r2SCAN meta-GGA predicts that In4AlGaP4Sb2 [P1] has an average electron effective mass of 0.08 mₑ.

r²SCAN+D3(BJ) gives SrMg$_{2}$Si$_{2}$O$_{7}$ [Imm2] an average electron effective mass of 0.42 mₑ.

r2SCAN meta-GGA predicts that ZnAsP [I2$_{1}$2$_{1}$2$_{1}$] has an average electron effective mass of 0.23 mₑ.

DFT (PBEsol) predicts that Li$_{2}$Be$_{2}$PAs [P4mm] has an average electron effective mass of 0.31 mₑ.

r2SCAN meta-GGA predicts that Sr$_{2}$HfO$_{3}$F$_{2}$ [P4/nmm] has an average electron effective mass of 0.53 mₑ.

DFT (PBEsol) gives ZnSiN2 [R3m] an average electron effective mass of 0.22 mₑ.

r2SCAN meta-GGA gives InGa$_{4}$SbP$_{4}$ [Cm] (remark: doubtful) an average electron effective mass of 0.10 mₑ.

HSE06 hybrid DFT predicts that TlCdFI2 [P21/m] (remark: doubtful) has an average electron effective mass of 0.54 mₑ.

DFT (PBEsol) predicts that wolframite-type gallium tantalate has an average electron effective mass of 0.90 mₑ.

r2SCAN meta-GGA gives KTl$_{3}$Br$_{4}$ [Pm$\bar{3}$m] an average electron effective mass of 0.32 mₑ.

r2SCAN meta-GGA gives CsZnGaF$_{6}$ [P312] an average electron effective mass of 0.56 mₑ.

optB88-vdW predicts that BeZn2SeTeS [Cm] has an average electron effective mass of 0.15 mₑ.

vdW-DF3-opt2 gives Pb2TeBr2 [R-3m] an average electron effective mass of 0.22 mₑ.

r2SCAN meta-GGA gives BeZn$_{3}$S$_{2}$Te$_{2}$ [Amm2] an average electron effective mass of 0.23 mₑ.

DFT (PBEsol) predicts that CuInGa$_{4}$Se$_{8}$ [P$\bar{4}$2m] has an average electron effective mass of 0.08 mₑ.

EV93 gives SrCa$_{5}$O$_{6}$ [C2/m] (remark: doubtful) an average electron effective mass of 0.60 mₑ.

r2SCAN meta-GGA predicts that CaInCrF$_{6}$ [P312] has an average electron effective mass of 1.98 mₑ.

DFT (PBEsol) gives Cu2InAlO4 [C2/m] an average electron effective mass of 0.52 mₑ.

LDA+U gives SrCoO$_{6}$Cl [P312] an average electron effective mass of 1.03 mₑ.

r²SCAN+rVV10 gives MgAg$_{2}$SiS$_{4}$ [I$\bar{4}$] an average electron effective mass of 0.25 mₑ.

r2SCAN meta-GGA gives Sc$_{4}$NiPt$_{3}$Sb$_{4}$ [P$\bar{4}$3m] an average electron effective mass of 0.88 mₑ.

HSE06 hybrid DFT predicts that SrCaSn$_{2}$Te$_{4}$ [P2/m] has an average electron effective mass of 0.21 mₑ.

MS2 predicts that Ga$_{2}$AlAsSe$_{2}$S [Cm] has an average electron effective mass of 0.14 mₑ.

DFT (PBEsol) predicts that Mg2Cd2SSe3 [P3m1] has an average electron effective mass of 0.14 mₑ.

r2SCAN meta-GGA gives KSc$_{2}$NbO$_{6}$ [C2/m] (remark: doubtful) an average electron effective mass of 1.57 mₑ.

HSE06 hybrid DFT predicts that Al$_{6}$SbAs$_{5}$ [Cm] (remark: doubtful) has an average electron effective mass of 0.21 mₑ.

SCAN+rVV10 predicts that Li$_{4}$Ba$_{2}$Ca$_{2}$SbAs$_{3}$ [Cm] (remark: doubtful) has an average electron effective mass of 0.45 mₑ.

TPSS gives LaTlS$_{2}$ [R$\bar{3}$m] an average electron effective mass of 1.01 mₑ.

MS0 gives NaAg$_{2}$Cl$_{3}$ [I4/mmm] an average electron effective mass of 0.33 mₑ.

HSE06 hybrid DFT gives MgZn3Se3Te [R3m] an average electron effective mass of 0.15 mₑ.

DFT-LDA predicts that RbScGeBr$_{6}$ [P312] (remark: doubtful) has an average electron effective mass of 4.14 mₑ.

DFT (PBEsol) predicts that Ga2Al2As3Sb [Cmm2] has an average electron effective mass of 0.06 mₑ.